First-principles data

Within DFT (r2SCAN), Ca3InSb3 (Pnma, no. 62) is found to have a net spin moment of 0.0 Bohr magnetons per atom.
VReBr6 (P42/m) was studied in r2SCAN+U+rVV10, where its net spin moment equals 0.0 Bohr magnetons per atom.
CeOs3IrB4 (P2, no. 3) was studied in DFT (PBE), where its net spin moment equals 0.0 Bohr magnetons per atom.
Within DFT (PBE), NiAs-type nickel(II) telluride is found to have a net spin moment of 0.0 Bohr magnetons per atom.
Within DFT (PBE), BaPtP (P213) is found to have a net spin moment of 0.0 Bohr magnetons per atom.
Within r2SCAN+rVV10, CsNi8Bi8 (P422, no. 89) (remark: the magnetic order is undecided) is found to have a net spin moment of 0.0 Bohr magnetons per atom.
HoTl (Cmcm, no. 63) was studied in DFT (PBE) (remark: 4f moments left out), where its net spin moment equals 0.0 Bohr magnetons per atom.
Mo4As2S11 (P3, no. 143) was studied in r2SCAN+rVV10, where its net spin moment equals 0.0 Bohr magnetons per atom.
Sr2FeTeO6 (P2_1/c, no. 14) was studied in r2SCAN+U, where its net spin moment equals 0.0 Bohr magnetons per atom.
Co7H (R-3, no. 148) was studied in DFT (r2SCAN), where its net spin moment equals 1.6 Bohr magnetons per atom.
Within DFT (r2SCAN), Ca3Mn5O12 (R3, no. 146) (remark: the magnetic order is undecided) is found to have a net spin moment of 0.1 Bohr magnetons per atom.
chromium tetraboride (CrB4) (P4_2/mnm, no. 136) was studied in DFT (r2SCAN), where its net spin moment equals 0.0 Bohr magnetons per atom.
Li3MgB2C2 (P3m1, no. 156) was studied in DFT (r2SCAN), where its net spin moment equals 0.0 Bohr magnetons per atom.
Rb5Fe4O9 (C2) was studied in r2SCAN+U, where its net spin moment equals 0.0 Bohr magnetons per atom.
Within DFT (PBE), Sr5In3 (I4/mcm, no. 140) is found to have a net spin moment of 0.0 Bohr magnetons per atom.
Within DFT (PBE), Cs2TlAlF6 (Fm-3m, no. 225) is found to have a net spin moment of 0.0 Bohr magnetons per atom.